Relaxed structures from a DFT study of Al on Hf's site in a stack of monoclinic HfO2(010) between TiN(001) electrodes with 7.5 more O per nm²

They can include metastable forms and reference structures, such as a clean host or a free molecule. Learned potentials proposed many of the starting structures, and made any amorphous part.

A periodic cell (AlHf55N60O128Ti60, net moment 0.6 μB), relaxed in HSE06:
304
Lattice="10.59 0 0 3.6134 10.0883 0 0.1705 -0.6816 30.7804" pbc="T T T"
Ti 1.633 4.283 0.048
Ti 3.905 5.932 0.077
Ti 12.726 8.439 0.079
Ti 3.287 1.725 0.186
N 10.102 4.872 0.245
N 8.279 7.275 0.186
N 3.585 3.848 0.328
N 5.987 5.497 0.258
N 12.444 6.371 0.279
N 10.726 8.81 0.289
N 9.581 0.362 0.365
N 5.3 1.409 0.38
N 1.224 2.14 0.352
N 7.58 3.076 0.359
N 4.283 7.979 0.375
N 6.542 9.708 0.381
Ti 10.003 4.741 2.095
Ti 8.324 7.23 2.109
Ti 9.472 0.451 2.281
N 7.395 0.893 2.259
Ti 5.357 1.297 2.314
Ti 1.14 2.202 2.316
Ti 7.671 2.986 2.343
N 12.092 4.263 2.289
N 8.025 5.15 2.31
Ti 5.987 5.565 2.299
N 3.922 5.928 2.311
N 12.757 8.465 2.344
Ti 10.65 8.913 2.273
N 0.914 0.06 2.395
N 3.27 1.756 2.37
N 9.762 2.593 2.41
N 5.632 3.442 2.391
Ti 3.674 3.831 2.408
Ti 12.434 6.36 2.382
N 10.345 6.787 2.417
N 6.302 7.599 2.403
Ti 4.252 8.017 2.37
N 8.647 9.296 2.378
Ti 6.596 9.687 2.383
Ti 12.064 4.332 4.433
Ti 0.939 0.018 4.492
N 9.431 0.483 4.473
Ti 7.39 0.946 4.482
N 5.344 1.317 4.491
Ti 3.293 1.678 4.465
N 1.223 2.156 4.462
Ti 9.709 2.651 4.465
N 7.712 3.024 4.487
Ti 5.698 3.388 4.49
N 3.575 3.856 4.467
N 10.059 4.691 4.46
Ti 8.043 5.073 4.489
N 5.983 5.51 4.483
Ti 3.898 5.987 4.47
N 12.411 6.373 4.489
Ti 10.362 6.756 4.463
N 8.33 7.206 4.492
Ti 6.341 7.663 4.51
N 4.227 8.043 4.485
Ti 12.712 8.404 4.459
N 10.702 8.862 4.464
Ti 8.635 9.292 4.501
N 6.595 9.717 4.495
N 12.09 4.272 6.542
N 8.043 5.107 6.539
N 12.767 8.462 6.544
N 0.913 0.069 6.592
Ti 9.466 0.461 6.619
N 3.259 1.772 6.564
Ti 1.197 2.249 6.625
N 9.772 2.588 6.561
Ti 7.702 2.977 6.625
N 5.638 3.438 6.612
Ti 3.595 3.849 6.573
N 3.911 5.946 6.633
Ti 12.424 6.342 6.603
N 10.367 6.748 6.649
Ti 4.174 8.024 6.575
N 8.661 9.286 6.557
Ti 6.619 9.728 6.597
N 7.387 0.88 6.694
Ti 5.317 1.321 6.71
Ti 5.973 5.53 6.652
N 6.3 7.606 6.653
Ti 10.697 8.906 6.703
Ti 10.061 4.665 6.874
Ti 8.379 7.159 6.855
N 9.482 0.404 8.581
N 5.162 1.476 8.599
N 1.248 2.187 8.576
N 3.524 3.922 8.578
N 4.224 8.048 8.636
N 10.855 8.785 8.581
N 6.594 9.733 8.616
N 7.676 2.987 8.677
N 5.969 5.513 8.66
N 12.43 6.375 8.708
N 8.284 7.015 8.709
Ti 0.909 0.054 8.81
N 10.129 4.627 8.766
Ti 5.676 3.436 8.936
Ti 3.893 5.962 8.919
Ti 6.195 7.678 8.944
Ti 7.531 0.819 9.003
Ti 3.128 1.994 9.153
Ti 10.463 6.917 9.257
Ti 12.842 8.383 9.293
Ti 9.665 2.639 9.517
Ti 12.132 4.216 9.48
Ti 4.681 -0.215 9.742
Ti 7.982 5.165 9.669
O 6.447 0.328 10.43
O 1.062 0.328 10.525
O 8.643 1.324 10.601
O 2.688 3.039 10.643
O 5.556 3.415 10.673
O 3.744 0.875 10.784
O 10.873 3.113 10.794
O 3.943 5.873 10.796
O 9.357 6.177 10.809
O 11.336 7.821 10.793
O 6.048 7.938 10.769
O 8.609 3.757 10.967
O 11.971 5.297 11.011
O 6.914 5.571 11.13
O 13.668 8.391 11.058
O 8.581 8.603 11.068
Hf 10.254 4.741 11.977
Hf 4.842 9.091 12.022
Hf 10.297 9.159 12.026
Hf 5.153 4.879 12.1
Hf 12.884 6.816 12.163
Hf 7.564 7.15 12.252
Hf 2.964 1.984 12.387
Hf 8.3 2.123 12.391
O 1.442 0.808 13.04
O 6.785 0.881 12.995
O 6.553 8.695 13.169
O 4.434 3.286 13.255
O 11.334 5.902 13.301
O 9.717 3.307 13.417
O 3.427 5.602 13.353
O 5.941 6.277 13.35
O 11.73 8.358 13.364
O 1.815 3.243 13.523
O 7.055 3.39 13.462
O 8.709 5.765 13.464
O 9.079 8.298 13.478
O 9.379 0.827 13.613
O 3.82 8.124 13.569
O 4.085 0.903 13.726
Hf 11.002 1.947 14.431
Hf 5.701 1.984 14.407
Hf 10.23 6.973 14.562
Al 4.848 6.955 14.684
Hf 3.062 4.238 14.866
Hf 8.345 4.24 14.906
Hf 12.933 9.23 14.861
Hf 7.572 9.288 14.854
O 0.367 0.24 15.576
O 5.687 0.259 15.559
O 4.707 5.372 15.595
O 9.979 5.316 15.701
O 6.07 7.904 15.773
O 4.288 2.878 15.941
O 11.451 7.912 15.946
O 1.632 2.834 15.997
O 9.577 2.845 15.981
O 6.934 2.864 15.96
O 8.766 7.897 16.032
O 3.499 7.848 16.053
O 3.023 0.235 16.349
O 8.328 0.245 16.326
O 7.369 5.348 16.276
O 12.666 5.336 16.257
Hf 5.694 4.269 17.002
Hf 4.918 9.246 17.009
Hf 10.211 9.299 17.031
Hf 11.02 4.215 17.057
Hf 3.019 1.959 17.459
Hf 8.324 1.958 17.463
Hf 7.494 7.014 17.464
Hf 12.8 7.005 17.49
O 1.321 0.895 18.153
O 6.615 0.912 18.155
O 11.1 5.933 18.199
O 5.78 5.957 18.17
O 4.456 3.349 18.491
O 9.754 3.336 18.518
O 8.941 8.403 18.537
O 1.813 3.346 18.608
O 7.105 3.36 18.592
O 3.644 8.393 18.552
O 6.294 8.392 18.55
O 11.587 8.389 18.592
O 3.15 5.933 18.933
O 8.435 5.949 18.913
O 3.962 0.917 18.956
O 9.252 0.902 18.96
Hf 10.978 1.943 19.627
Hf 5.681 1.975 19.621
Hf 4.855 7.008 19.632
Hf 10.15 7.012 19.629
Hf 3.092 4.222 20.067
Hf 8.382 4.226 20.059
Hf 7.57 9.278 20.052
Hf 12.859 9.267 20.071
O 5.669 0.247 20.75
O 0.374 0.233 20.759
O 4.797 5.299 20.783
O 10.084 5.3 20.779
O 1.659 2.832 21.123
O 6.953 2.845 21.119
O 6.134 7.886 21.089
O 11.425 7.878 21.115
O 4.309 2.844 21.171
O 9.598 2.84 21.169
O 3.488 7.89 21.224
O 8.781 7.899 21.195
O 3.02 0.231 21.549
O 7.435 5.298 21.515
O 12.736 5.287 21.522
O 8.311 0.233 21.555
Hf 5.747 4.23 22.22
Hf 11.032 4.218 22.208
Hf 4.922 9.263 22.239
Hf 10.209 9.276 22.234
Hf 3.043 1.944 22.653
Hf 8.334 1.945 22.663
Hf 7.521 7.016 22.656
Hf 12.81 6.998 22.67
O 1.324 0.884 23.372
O 6.612 0.891 23.388
O 11.158 5.881 23.441
O 5.861 5.899 23.458
O 4.476 3.344 23.687
O 9.767 3.339 23.677
O 6.316 8.393 23.72
O 8.959 8.396 23.737
O 11.605 8.379 23.749
O 1.814 3.315 23.768
O 7.103 3.323 23.768
O 3.664 8.393 23.784
O 8.545 5.925 24.034
O 3.237 5.925 24.07
O 3.966 0.919 24.159
O 9.248 0.895 24.155
Hf 10.963 1.952 24.829
Hf 4.892 7.024 24.839
Hf 10.189 7.008 24.812
Hf 5.668 1.968 24.858
Hf 3.046 4.219 25.173
Hf 8.324 4.255 25.173
Hf 7.531 9.293 25.297
Hf 12.844 9.263 25.313
O 5.553 0.31 26.111
O 10.832 0.316 26.052
O 9.543 2.957 26.247
O 11.465 7.901 26.236
O 6.119 8.003 26.196
O 1.62 2.792 26.344
O 6.901 2.864 26.335
O 4.298 3.01 26.293
O 4.496 5.544 26.305
O 9.817 5.491 26.279
O 8.811 7.934 26.318
O 12.474 5.239 26.439
O 7.206 5.327 26.441
O 3.526 7.956 26.478
O 8.145 0.278 26.718
O 2.881 0.357 26.702
Hf 10.244 9.12 27.343
Hf 4.983 9.26 27.358
Hf 10.984 4.151 27.536
Hf 5.704 4.402 27.608
Hf 8.315 2.069 27.687
Hf 3.169 2.108 27.806
Hf 2.825 6.435 27.765
Hf 8.316 6.487 27.763
O 10.038 2.615 28.641
O 4.922 2.811 28.73
O 11.654 5.69 28.679
O 6.607 5.928 28.74
O 9.951 7.483 28.763
O 1.93 3.285 28.934
O 7.256 3.393 28.919
O 9.233 5.038 28.906
O 4.066 5.341 28.925
O 0.634 0.274 28.971
O 7.696 8.12 28.953
O 13.024 7.886 29.098
O 5.283 8.183 29.082
O 6.355 -0.18 29.157
O 3.323 0.769 29.235
O 8.549 0.806 29.266
Ti 10.277 1.37 30.018
Ti 10.566 6.083 30.15
Ti 8.93 8.584 30.213
Ti 6.455 7.037 30.267
Ti 5.728 2.81 30.488
Ti 8.115 4.273 30.466
Ti 4.838 9.229 30.589
Ti 7.489 0.39 30.735
